Simulation summary

Within WC, rhombohedral MgTiO3 in R32 (R32 order with 12% unlike pairs) (remark: doubtful: it includes the strain energy of another functional's geometry) is found to have an energy relative to the R-3 order with 25% unlike pairs of 186.4 meV/atom.

Within LDA, Pt4NiCu5 in P4/mmm (+1% biaxial strain in the (001) plane) (remark: doubtful) is found to have a density of states within about 0.2 eV of the Fermi level of 1.149 states/eV per atom and a largest spin moment on one atom of 0.000 μB.

In3Al2P3Sb2 in Imm2 was studied in mBEEF, where its calculated smallest direct gap equals 0.926 eV.

orthorhombic Ba2MnSe4 in Fmmm (-3% uniaxial strain along [100]) was studied in PET-OMat-S (machine-learned potential) (remark: not the ground state), where its volume equals 28.6 Å³/atom.

Within r2SCAN, tetragonal CuAuLi8 in I4_1/a (-1% biaxial strain in the (001) plane) is found to have a density of states within about 0.4 eV of the Fermi level of 0.340 states/eV per atom.

Within PBEsol+SOC, Co2In in P63/mmc is found to have a net moment of 0.85 μB/atom.

V5CrFe4 in P4/mmm was studied in PBEsol+DMFT, where its largest lasting moment of a d shell in the paramagnet equals 0.743 μB, its largest instantaneous moment of a d shell equals 1.895 μB and its mass enhancement of the quasiparticles equals 1.722.

rhombohedral ScCsSe2 in R-3m was studied in PBEsol, where its lowest optical phonon at the zone centre (negative if imaginary) equals 61.77 cm⁻¹.

Sc3Hf2TaIr6 in Cmmm was studied in HSE06, where its density of states within about 0.4 eV of the Fermi level equals 0.447 states/eV per atom.

Within revTPSS, tetragonal AgSn in P4mm is found to have an energy of formation of -0.03 eV/atom.

tetragonal ZrTiMn2Co2 in P-4m2 was studied in PBEsol, where its energy of formation equals -0.30 eV/atom.

Within PBEsol+D3(BJ), orthorhombic Hg6ZnCd5Se4Te8 in Fmm2 (+2.4% shear strain between [100] and [010]) is found to have a calculated band gap of 0.00 eV.

Cd3In in Pm-3m (+1.6% biaxial strain in the (001) plane) was studied in WC, where its volume equals 22.5 Å³/atom.

Within r2SCAN, tetragonal SrPbHf2O6 in P4/mmm (remark: doubtful) is found to have a hole mass (harmonic mean over directions) of 1.496 m_e.

Within rev-vdW-DF2, trigonal CaB2F8 in P-3m1 (+0.8% biaxial strain in the (0001) plane) (remark: doubtful) is found to have a hole mass (harmonic mean over directions) of 6.604 m_e.

Within r2SCAN, rhombohedral In6AlSb7 in R3m (+1.5% uniaxial strain along [1-100]) is found to have a lattice constant a of 4.646 Å, a lattice constant c of 78.57 Å, a density of 5.372 g/cm³, a mean distance to the nearest neighbour of 2.804 Å, a shortest distance from In to its first shell of neighbours of 2.830 Å and a longest distance from In to its first shell of neighbours of 2.849 Å.

tetragonal Au2Mn in I4/mmm was studied in OFR2, where its net moment equals 1.35 μB/atom. As measured, it has a saturation moment per atom of 1.16 μB (in a saturating field, field-induced ferromagnetic state, above 20 kOe).

Within r2SCAN, trigonal ZrNbGaC in P3m1 is found to have a lattice constant a of 3.215 Å, a lattice constant c of 27.84 Å, a density of 7.089 g/cm³ and a mean distance to the nearest neighbour of 2.391 Å.

monoclinic Ge2Bi2Te5 in Cm (+0.8% biaxial strain in the (100) plane) was studied in r2SCAN, where its volume equals 33.8 Å³/atom.

Within r2SCAN+D3(BJ), trigonal Zr5SSe9 in P3m1 (-1% biaxial strain in the (0001) plane) is found to have a calculated smallest direct gap of 1.171 eV.

Within GW (G₀W₀@PBE), trigonal Cd3Mg3SSe5 in P3m1 is found to have a calculated band gap of 2.26 eV.

Within HSE06, orthorhombic Al2BiSbO8 in Immm is found to have a calculated band gap of 2.08 eV.

trigonal ZrMoSi2C4 in P3m1 (P3m1 order with 30% unlike pairs) was studied in HSE06 (remark: doubtful: it includes the strain energy of another functional's geometry), where its energy of formation equals 0.16 eV/atom.

monoclinic Na2ScCrSe4 in P2/m (spins up-up-down) was studied in AM05, where its net moment equals 0.12 μB/atom.

cubic Pd3Ge in Fm-3m was studied in PBEsol, where its energy of formation equals -0.34 eV/atom.

Within r2SCAN, K2NaUCl6 in Fm-3m is found to have a largest spin moment on one atom of 2.901 μB.

Within optB88-vdW, orthorhombic MnCoSi in Pnma (+1% biaxial strain in the (001) plane) is found to have a net moment of 1.08 μB/atom.

Within r2SCAN, monoclinic Mn2GeCl6 in C2/m is found to have a hole mass (harmonic mean over directions) of 1.715 m_e and a largest spin moment on one atom of 4.525 μB.

Within PBEsol, Cu2SiSe3 in Cc (+2.25% biaxial strain in the (010) plane) (remark: doubtful: the gap is so narrow that the bands may be inverted) is found to have a mean electron mass of 0.07 m_e.

Within PBEsol, MnTiF6 in R-3 is found to have a shear modulus (Hill average) of 19.32 GPa, a Young's modulus (Hill average) of 37.19 GPa, an elastic constant C11 of 34.88 GPa, an elastic constant C12 of -16.63 GPa, an elastic constant C13 of 9.18 GPa and an elastic constant C33 of 52.12 GPa.

rhombohedral Ag8SF6 in R-3 was studied in r2SCAN, where its mean electron mass equals 0.36 m_e.

Within r2SCAN, orthorhombic Pb3Cd2Se2Te3 in Immm is found to have a mean electron mass of 0.20 m_e.